Simulation summary

Task: estimate the DFT (r2SCAN) result for ZnRuMg (space group Imma, #74).
Answer: Ru quadrupolar coupling constant C_Q (absolute value) 78.6 MHz, highest NQR transition frequency for Ru 21.4 MHz, principal EFG component V_zz at the Zn site -10.7 ×10²¹ V/m², quadrupole asymmetry parameter for zinc 0.69, Zn quadrupolar coupling constant C_Q (absolute value) 31.4 MHz and highest NQR transition frequency for Zn 8.75 MHz